First-principles data

Formula, Symmetry, Theory, net magnetization [μ_B/atom]
AlTe, P-6m2, DFT-r2SCAN, 0.00
MgSO4, Cmcm, r²SCAN+U+rVV10, 0.00
Nb₂Te₉, P-1, r²SCAN+rVV10, 0.00
TaCu₂LiSe₄, P-42m, DFT-HSE06, 0.00